DFT results

DFT-PBEsol run on tetragonal Co6 Fe5 Ni1 Pt2 (space group P4mm), +3% strain along the [110] axis, no transverse cell relaxation finished: density of electronic states g(E) within roughly 0.4 eV on either side of the Fermi level = 0.879 states/eV per atom, degree of spin polarisation around E_F = -52.91 %, maximum local spin moment = 2.767 μB, strain energy = 11.18 meV/atom, σ (uniaxial, tension positive) = 10.31 GPa
r²SCAN+rVV10 run on W6AlSiC4 (space group P-6m2), on the lattice of Ti6AlSiC4 finished: density of electronic states g(E) within roughly 0.4 eV on either side of the Fermi level = 0.601 states/eV per atom